{"formula": "a-InGaZnO4", "case": "O atom (bonded to 1 In, 1 Ga and 2 Zn; 3.93 Å from the defect) at an O vacancy holding one H (charge -1; as H on metal; the missing O was bonded to 3 In and 1 Zn; nearest metals In at 2.1 Å, Zn at 2.3 Å, In at 2.5 Å, In at 2.8 Å and Ga at 3.0 Å)", "xc": "r2SCAN", "remark": "not checked against measurements; a learned potential made the glass; it may ionize in a larger cell; metals trap two of the electrons, and in HSE06 such forms are almost never as stable as charge +1; includes a lasting rearrangement of the glass; without the cell's charged background, about 0.2 eV higher per unit of positive charge; with the core hole its sign may differ", "O 1s XPS binding energy shift (initial-state approximation) referenced to the mean of all O sites in the defect-free film [eV]": 0.58, "initial-state O 1s core-level binding energy shift relative to the same atom in the defect-free structure [eV]": -0.01}